r2SCAN+rVV10 run on CsHf₁₂Te₄Se₄ (P4mm), spin-unpolarized finished: theoretical density = 8.57 g/cc, cohesive energy (E_coh) = 5.74 eV/atom, Fermi-level density of states = 0.35 per eV per atom